According to DD-RSH-CAM, Ta in an interstitial position in cubic La2O3 has a dNN(Ta–O) at q = +5 of 1.98 Å, a dNN(Ta–O) at q = +4 of 1.98 Å, a dNN(Ta–O) at q = +3 of 2.13 Å, a dNN(Ta–O) at q = +2 of 2.24 Å, a dNN(Ta–O) at q = +1 of 2.25 Å and a dNN(Ta–O) at q = 0 of 2.32 Å. At the optB86b-vdW level, a bilayer of GaSe-type GaInS2 (S-In-Ga-S from the bottom) on SnS2 midway between AbC AbbA and AbC BccB stacking (stacking written from the bottom layer up, anion sites capitalized, lattice mismatch fully accommodated by strain) (remark: not checked against measurements) shows an energy relative to AbC AbbA stacking of 16.70 meV per unit cell, a spacing of the atomic planes bounding the van der Waals gap of 3.109 Å and a dipole potential step (upper vacuum relative to lower vacuum) of 393.6 mV. According to PBEsol on rescaled r²SCAN geometries, (10-10) cleavage with Al replacing Ga atoms at the fracture plane in GaN (P63mc) (hexagonal wurtzite, aluminum sheet concentration 1.51 atoms per nm² or 1 for every 4 primitive 2D cells, uncharged cell, split between atomic planes spaced 1.84 Å, each surface exposing both Ga and N) (remark: not checked against measurements) has a change in work of separation per Al solute atom vs. the undoped crystal, without surface relaxation of 0.41 eV, a maximum traction under rigid separation (estimated at the r2SCAN peak-traction opening) of 36.5 GPa and a relative change in peak traction compared with the pure crystal, estimated at the r2SCAN peak opening of 1.1 %. According to hybrid DFT (HSE06), He migration by the interstitial mechanism in Si2N2O (Cmc21) (path: the lowest for long-range travel along one line, charge 0) (remark: not checked against measurements) has an activation energy for migration of 0.22 eV, a pressure derivative of the migration barrier, dE_m/dP of 1.1 Å^3, a strain derivative of the migration barrier for biaxial strain in the (001) plane (tensile positive) of -18 meV/% and a strain sensitivity of the diffusion (migration) barrier, ∂Em/∂ε, uniaxial stress along [100], tension positive of 6 meV/%. According to PBEsol ΔSCF on r²SCAN+rVV10 geometries, a C atom (bonded to 3 H and C; 2.8 Å above the adsorbate-free surface's top heavy atom) of intact adsorbed dicobalt hexacarbonyl tert-butylacetylene on uncovered (111) face of copper (adsorbate coverage of 0.67 per nm²) (remark: its lab check passed, but had no case like this; partly dissociated, with a bond stretched by over 18%) has an EB(C 1s) (EF = 0, calibrated to one experimental line) of 283.88 eV. At the rev-vdW-DF2 level, the step SiH2Cl2* → SiH2Cl* + Cl* on EtCp-precovered NiSi(111) (Ni/Si termination, 1.9 EtCp nm⁻²) (periodic surface cell of 1.54 square nanometres) (remark: this method missed its lab check on clean surfaces' barriers; only an estimate, as no saddle converged; the clean surface's cell may differ in width; the clean surface's value is doubtful; it binds differently on the clean surface) shows a coverage-induced shift of the transition-state energy from its clean-surface value, both relative to the gas phase of -0.36 eV. According to DFT (r2SCAN), an O atom (bonded to 1 Ga and 2 Zn; 3.29 Å from the defect) at an O vacancy holding two H (charge +2; as one H on metal and a hydroxyl; the missing O was bonded to 1 Ga and 3 Zn; nearest metals Ga at 1.6 Å, Zn at 2.1 Å, Zn at 2.1 Å, Zn at 2.6 Å and In at 3.4 Å) in amorphous In-Ga-Zn oxide (In:Ga:Zn = 1:3:6) (remark: such values missed their lab check; a learned potential made the glass) has an oxygen-17 quadrupolar coupling C_Q of 5.09 MHz and a quadrupole asymmetry parameter η of 0.38. At the rev-vdW-DF2 level, the reaction TiCpCl3* → TiCl3* + (Cp)* on Al-terminated γ-TiAl(110) precovered with 5.8 C2H5 per nm² (periodic surface cell of 1.37 square nanometres) (remark: this method missed its lab check on clean surfaces' barriers; the surface itself rearranges; the layer rearranges into a higher form than its reference, and a lower one may exist; may include a further rebuilding of the surface; only an estimate, as no saddle converged) shows an activation barrier relative to the adsorbed reactant of 3.86 eV and an ETS relative to the gas-phase reactant of 3.29 eV. At the DD-r²SCAN level, Sb on Hf's site in HfZrO4 (Pc) (net spin 1 μB at charge 0 and 0 μB at charge -1) (remark: one charge is never the lowest (negative U)) shows a mass-weighted lattice relaxation ΔQ between the 0 and -1 charge states of 2.29 amu^½ Å and a maximum atomic displacement between charge states 0 and -1 of 0.19 Å. At the PBEsol on r²SCAN geometries level, vacancy-assisted Os migration in Ni2Si (Pnma) (replacing nickel, paired with a nickel vacancy, b the shortest and c the longest axis) (remark: the same calculation in r2SCAN missed its lab check) shows an activation energy for diffusion with a frozen-in vacancy concentration of 1.57 eV. According to DFT (r2SCAN), vacancy-assisted Mn migration in Ni2Al3 (P-3m1) (substitutional on the Ni site, paired with V_Ni) has a Bader charge on Mn in the most stable configuration of -1.39 e, a magnetic moment of Mn in the lowest-energy state of 3.12 μ_B, a relaxation volume in the lowest-energy state of 4.2 Å^3, a shortest Mn-Al distance in the lowest-energy state of 2.48 Å and a shortest Mn-Ni distance in the lowest-energy state of 2.65 Å. According to TASK, V_Ga close to the coherent Al0.5Ga0.5N/GaN(0001) heterointerface, Al0.5Ga0.5N strained to GaN (in Al0.5Ga0.5N, 1.0 Å from interface 2 (GaN (000-1), N face, against Al0.5Ga0.5N), 4 N neighbours) (remark: one site in one model; the defect moves or rebonds away from this site; the same calculation in HSE06 missed its lab check) has a disproportionation energy U_eff for 2 D^q → D^(q+1) + D^(q−1), q = +3 of 1.03 eV.